At the PBEsol on r2SCAN geometries level, a vanadium-on-Al substitution in CuAl₂ (I4/mcm, no. 140) shows a magnetic moment on the V atom of 1.60 μ_B. At the r2SCAN level, a Zn atom (bonded to 3 O and 1 H; to 4 O without the defect; 1.90 Å from the defect) at interstitial H (charge -1; as H on metal; nearest metals Ga at 1.6 Å, Zn at 1.9 Å, Ga at 3.0 Å, Ga at 3.3 Å and Ga at 3.6 Å) in a-Ga-Zn-O (cation ratio Ga:Zn = 2:1) (remark: not checked against measurements; a learned potential made the glass; usually not the lowest form at this charge; includes a lasting rearrangement of the glass; without the cell's charged background, about 0.2 eV higher per unit of positive charge; with the core hole its sign may differ) shows an initial-state Zn 1s core-level binding energy shift relative to the Zn average in the defect-free film of 0.44 eV and a Zn 1s binding energy shift in the initial-state approximation, relative to the same atom without the defect of 0.13 eV. According to transition-state theory on HSE06-D3(BJ)//r2SCAN+rVV10, the reaction Si-N-H* + TaCl5 → Si-N-TaCl4* + HCl (next cycle's ligand exchange; following N-H* + SiCl4 → N-SiCl3* + HCl and then N-SiCl3* + NH3 → N-SiCl2(NH2)* + HCl and then N-SiCl2(NH2)* + NH3 → N-SiCl(NH2)2* + HCl and then N-SiCl(NH2)2* + NH3 → N-Si(NH2)3* + HCl; the grafted Si is bonded to one NH of the surface) on β-phase Si₃N₄(0001) at coverages of 6.0 NH₂ nm⁻² and 6.0 NH nm⁻² (simulation box cross-sectional area: 1.50 nm2) (remark: r2SCAN+rVV10 missed its lab check on barriers; a higher saddle may lie on the way; the products lie above the transition state) has a lg(k/s⁻¹) for passage over the barrier from the adsorbed state at 100 °C of -1.6, a lg(k/s⁻¹) for passage over the barrier from the adsorbed state at 200 °C of 1.4, a lg(k/s⁻¹) for passage over the barrier from the adsorbed state at 300 °C of 3.3 and a lg(k/s⁻¹) for passage over the barrier from the adsorbed state at 400 °C of 4.6. At the r2SCAN level, LiTaO₃ (R3c, no. 161) (LiNbO₃-type, equibiaxial tensile strain in the (0001) plane, relaxed along the plane normal) (remark: past the first instability in r2SCAN) shows a strain energy at 8% biaxial strain of 79.5 meV atom⁻¹ and a strain energy at 10% biaxial strain of 115.5 meV atom⁻¹. According to HSE06, polar Pca2₁ ZrO₂ with cation-site fractions of 6.25% Ca and 6.25% Mo (fully relaxed, one Zr₂₈Ca₂Mo₂O₆₄ special quasirandom structure (SQS), single-domain, x_1 along the long axis and x_3 along P, with P referenced to fluorite) (remark: not checked against measurements) has an elastic stiffness C44 of 73 GPa, an elastic stiffness C55 of 51 GPa and an elastic stiffness C66 of 90 GPa. At the r2SCAN level, the aluminum recoil atom in AlAs (F4̄3m, no. 216) (single 24.8 eV recoil event, 4 As nearest neighbours, 144-atom supercell at 0 K, initial velocity ~3° from [111] and 3° from the vector to one of those neighbours, aimed to miss the As atom 2.5 Å ahead by 0.1 Å) (remark: not checked against measurements) shows a max. PE over trajectory frames (perfect lattice taken as zero) of 20.17 eV. At the r2SCAN on HSE06 geometries level, a Ca–Li defect pair (CaGa–LiGa) in wurtzite GaN (P6₃mc, no. 186) (charge -2, spin 1/2, about Cs symmetry, nucleus: N with 4 Ga at 1.93 to 1.97 Å, 2.91 Å from the atom with the most spin, mean of 2 alike) (remark: in a test radical the isotropic part was over 25% off the all-electron value) shows an isotropic ¹⁴N hfcc of 3.80 MHz and a ¹⁴N anisotropic hyperfine constant b (A∥ = a + 2b) of 2.01 MHz. At the r2SCAN+rVV10 level, the reaction ZnEt2 → ZnEt* + Et* (dissociative adsorption) on clean InP(110) (slab model with a 1.47 nm² lateral cell) (remark: not checked against measurements) shows an adsorption energy before reaction (negative if bound) of -1.19 eV, an energy of the product relative to the separated reactants of -1.45 eV and an E(product, best site found) − E(separated reactants) of -1.55 eV. According to r2SCAN, Mg/Ge co-substituted wurtzite AlN with cation-site fractions of 12.5% Mg and 12.5% Ge (0 GPa, one Al₃₆Mg₆Ge₆N₄₈ quasirandom supercell, spatially uniform +P to −P switching through P6_3/mmc) (remark: not checked against measurements) has an energy barrier to polarisation reversal, ΔEb of 244.9 meV per formula unit, an energy offset of the reversed-polarization state from the starting state, without dopant migration of -3.3 meV per formula unit and a Ps = ΔP/2 along the c axis of 132.8 μC/cm². According to PBEsol, the perovskite compound KNbO₃ ((111) film, +2% equibiaxial in-plane strain, Cm phase, pseudocubic axes labelled so that a ≤ b ≤ c) (remark: the same calculation in PBEsol on the r2SCAN+rVV10 structure missed its lab check) has an electronic contribution to the permittivity along a of 5.28, a relative permittivity at optical frequencies for E ∥ b of 5.28 and a high-frequency dielectric constant along c of 5.28. At the LC-ωPBE-D3(BJ)/SMD//B3LYP-D4 level, the gallium silicate model compound SiF₃-OGa(OH)₂(H₂O) undergoing neutral Si–O hydrolysis in aqueous medium (3 additional explicit water molecules, pure water, associative mechanism) (remark: this method missed its lab check; the metal has fewer neighbors than in many solids, so may react far more easily than its film; the metal may hold too few waters; forms with a further bridge, which can be much lower, were left out) shows an overall free-energy barrier ΔG‡ (25 °C, largest climb from the reactants or any earlier minimum) of 41.5 kJ/mol and a log₁₀(k_TST/s⁻¹) per bond (pure H₂O, 25 °C) of 5.5. According to RPBE on rescaled r2SCAN geometries, a free-standing 0.55 nm thick (001) film of HfSi2 (Cmcm) (3 atomic layers, 300 K, current along [100]) (remark: not checked against measurements) has a width-normalized ballistic conductance of 5.51 G₀/nm, a ballistic Landauer conductance per cross-sectional area G/A of 0.775 ×10¹⁵ S/m², a conductance per unit cross section relative to bulk in the ballistic limit of 2.04 and an electrical conductivity normalized to the bulk value for the same constant relaxation time of 1.81. At the LAK on r2SCAN geometries level, an O atom (bonded to 2 In and 2 Ga at 1.85 to 2.31 Å) in a-In-Ga-O (cation ratio In:Ga = 1:1) (melt-quench model no. 8, without defects) (remark: such values missed their lab check; a learned potential made the glass) shows a ¹⁷O QCC (C_Q) of -1.63 MHz. According to binary-encounter-Bethe (BEB) theory on G0W0 levels//ωB97X-D3(BJ), gaseous RhCp(NMe3) (name: (cyclopentadienyl)(trimethylamine)rhodium) (remark: not checked against measurements) has a total electron impact ionisation cross-section at 50 eV of 32.9 Å², a total electron impact ionisation cross-section at 70 eV of 34.2 Å², a total electron impact ionisation cross-section at 100 eV of 32.9 Å², a total electron impact ionisation cross-section at 200 eV of 26.0 Å², a total electron impact ionisation cross-section at 500 eV of 15.2 Å² and a total electron impact ionisation cross-section at 1000 eV of 9.19 Å². According to r2SCAN+rVV10, a free-standing (1̄11) slab of monoclinic (P21/c) ZrO₂ with 6 cation layers (p(2×1), clean surfaces, 2 substitutional Y at Zr sites with 1 O vacancy per 89 Å² cell, dopants in the surface cation layer) (remark: not checked against measurements) has a ⟨ECoN⟩ of Y of 5.4, an avg. bond length (Y) of 2.256 angstrom, an average Bader charge of Y of 2.24 e, a closest Y···Y contact distance of 3.93 angstrom, a min. V_O–Y spacing of 2.20 angstrom and a mean bond-vector change far from the dopant atoms of 0.00 angstrom. According to r2SCAN+rVV10, an individual Nb atom on the (100) surface of Ta (remark: this method missed its lab check on metal adatoms) has an E_ads (vs. isolated atom, negative = bound) of -6.094 eV. At the TASK level, N on O's site near the interface of SiO2 on Si(001) (layer: amorphous SiO₂, distance from interface 2: 0.5 Å, bonded atoms: 2 Si) (remark: one site in one model; one charge is only metastable; includes a wider rearrangement of the stack; the same calculation in HSE06 missed its lab check) shows an ε(+1/0) − E_VBM, Si of -1.73 eV. According to HSE06 ΔSCF on r2SCAN geometries, an O atom (neighbours Ga at 1.84 Å (which has 4 O), Zn at 1.89 Å (4 O), In at 2.12 Å (5 O); 2.64 Å from the defect) at interstitial H (charge -1; as H on metal; nearest metals Zn at 1.7 Å, In at 2.0 Å, In at 2.8 Å, Zn at 3.1 Å and Ga at 3.4 Å) in amorphous In-Ga-Zn-O (In:Ga:Zn = 1:1:2) (remark: not checked against measurements; a learned potential made the glass; usually not the lowest form at this charge; without the cell's charged background, about 0.2 eV higher per unit of positive charge) has an O 1s core-level shift (CLS) from the mean O binding energy in the pristine film of -0.42 eV. According to r2SCAN, hcp Ru (213̄1) twin boundary, S segregant (one solute per 0.93 nm² of boundary area) (remark: only its sign was checked against measurements; the host has moments that may be an artifact) has a Rice-Wang change in work of separation per solute atom, solute at its most stable site on either fracture surface (negative if embrittling) of -2.68 eV and an areal change in separation energy caused by the solute, for the most favorable site on either fracture surface of -0.46 J/m2. According to HSE06 on r2SCAN geometries, a Zn atom (with a share of the trapped electrons; neighbours O at 2.06, 2.16, 2.21, 2.22 and 2.41 Å; nearest metal Ga at 2.56 Å; 5.58 Å from the defect) at interstitial H (charge -1; as a hydroxyl; nearest metals Ga at 2.4 Å, Ga at 2.6 Å, Zn at 2.7 Å, Ga at 2.8 Å and In at 3.0 Å) in amorphous In-Ga-Zn-O (In:Ga:Zn = 1:4:1) (remark: such values missed their lab check; a learned potential made the glass; it may ionize in a larger cell; metals trap two of the electrons, and in HSE06 such forms are almost never as stable as charge +1) has a QCC C_Q for Zn-67 of -9.3 MHz and an electric-field-gradient (EFG) asymmetry η of 0.74. At the ωB97X-D3(BJ) level, gaseous Cu(P(CH2)(CH3)2)Cp shows a dipole moment of 5.28 D. At the HSE06 level, a N–Zr defect pair (NO–ZrAl) in corundum (Al₂O₃) (charge +1, spin 1/2, about C1 symmetry, nucleus: Al with 5 O at 1.86 to 2.00 Å and 1 N at 1.91 Å, 1.91 Å from the atom with the most spin) (remark: the isotropic part lacks core polarization) shows a ²⁷Al Fermi contact coupling A_iso of -20.5 MHz and a ²⁷Al dipolar hyperfine coupling b (A∥ = a_iso + 2b) of 1.23 MHz. At the r2SCAN+rVV10 level, C-doped Pca2₁ ZrO₂ with C substituting on 3.12% of the anion sublattice and compensating O vacancies on 3.12% of O sites (mechanically free, Zr₃₂C₂O₆₀ cell, monodomain, long axis as 1, polarization as 3, sign of P taken from the fluorite reference) (remark: not checked against measurements) shows an elastic stiffness C44 of 72 GPa, an elastic stiffness C55 of 74 GPa and an elastic stiffness C66 of 102 GPa. At the r2SCAN+rVV10//rev-vdW-DF2 level, *CHNH₂ → *CNH₂ + *H on the Al/Ru-terminated RuAl(110) facet (remark: not checked against measurements; the slab's lower magnetic state isn't used) shows a reaction energy relative to isolated adsorbed species, without coadsorbate interactions of -0.85 eV.